DFT (r2SCAN) predicts that an In atom (bonded to 5 O; 3.29 Å from the defect) at interstitial H (charge +1; as a hydroxyl; nearest metals Ga at 2.4 Å, In at 2.7 Å, Ga at 2.8 Å, In at 2.9 Å and In at 3.1 Å) in a-In-Ga-O (cation ratio In:Ga = 1:1) (remark: such values missed their lab check, which had only other elements; a learned potential made the glass; includes a lasting rearrangement of the glass) has an indium-115 quadrupolar coupling C_Q of 162 MHz and an asymmetry parameter of the nuclear quadrupole interaction of 0.66.

DFT (r2SCAN) gives an In atom (bonded to 5 O and 1 H; to 6 O without the defect; 1.91 Å from the defect) at an O vacancy holding one H (charge +1; as H on metal; the missing O was bonded to 2 In and 1 Ga; nearest metals Ga at 1.6 Å, In at 2.2 Å, In at 2.6 Å, In at 3.2 Å and In at 3.6 Å) in amorphous oxide with a metal composition of In:Ga:Zn = 3:1:1 (remark: such values missed their lab check, which had only other elements; a learned potential made the glass) an indium-115 quadrupolar coupling C_Q of -88 MHz and an asymmetry parameter of the nuclear quadrupole interaction of 0.37.

DFT (r2SCAN) gives an In atom (with a share of the trapped electrons; neighbours O at 2.03, 2.04, 2.21 and 2.26 Å; nearest metal Zn at 3.10 Å; 2.18 Å from the defect) at an O vacancy (charge 0; the missing O was bonded to 4 In; nearest metals In at 1.5 Å, In at 2.1 Å, In at 2.2 Å, In at 2.6 Å and Zn at 3.7 Å) in amorphous oxide with a metal composition of In:Ga:Zn = 5:1:6 (remark: such values missed their lab check, which had only other elements; a learned potential made the glass; the sign means little, as η is near 1) an indium-115 quadrupolar coupling C_Q of -317 MHz and an asymmetry parameter of the nuclear quadrupole interaction of 0.99.

HSE06 on r²SCAN geometries predicts that an In atom (bonded to 6 O at 2.08 to 2.33 Å) in amorphous In2O3 (defect-free, quenched sample 3) (remark: such values missed their lab check, which had only other elements; a learned potential made the glass; the sign means little, as η is near 1) has an indium-115 quadrupolar coupling C_Q of -257 MHz.